1. 4H-SiC (P63mc), Mg on Si's site next to O on C's site, 4H polytype, charge -1, spin 1/2, on the hexagonal site of C and the quasi-cubic site of Si, about Cs symmetry, nucleus: C with 4 Si at 1.88 to 1.90 Å, 4.45 Å from the atom with the most spin: hybrid DFT (HSE06) isotropic HFCC for ¹³C 28.2 MHz, axial component b of the carbon-13 hyperfine tensor (A∥ = a + 2b) 1.94 MHz, integrated spin magnetization in the atom's Voronoi volume 0.022 electrons, net s-electron spin within the atom's projector augmented-wave sphere 0.004 electrons, p-orbital spin population in the atom's PAW sphere 0.011 electrons
2. diamond (C), Ge(C)–O(C) complex, charge +1, spin 1/2, about Cs symmetry, nucleus: C with 4 C at 1.48 to 1.55 Å, 1.48 Å from the atom with the most spin, mean of 2 alike: DD-PBE0 on HSE06 geometries isotropic HFCC for ¹³C -24.9 MHz, axial component b of the carbon-13 hyperfine tensor (A∥ = a + 2b) 1.52 MHz, integrated spin magnetization in the atom's Voronoi volume 0.003 electrons